moncheite (platinum ditelluride) | optB86b-vdW (remark: without LO-TO splitting) | top optical phonon: 165 cm⁻¹
KLaZrTiO6 [P2/m] | MACE-MPA-0 (machine-learned potential) (remark: without LO-TO splitting) | top optical phonon: 759 cm⁻¹
Be2RuPt [P4/mmm], 4 GPa | r²SCAN+rVV10 (remark: without LO-TO splitting) | top optical phonon: 516 cm⁻¹
ordered AlP0.5As0.5 [Cm] | GFN1-xTB (tight binding) (remark: without LO-TO splitting) | top optical phonon: 400 cm⁻¹